When Sc8Zr2In [C2/m] is calculated with r2SCAN meta-GGA, the E_form is -0.08 eV atom⁻¹.
When Co2RuGa3 [P4/mmm] is calculated with r2SCAN meta-GGA, the E_form is -0.23 eV atom⁻¹.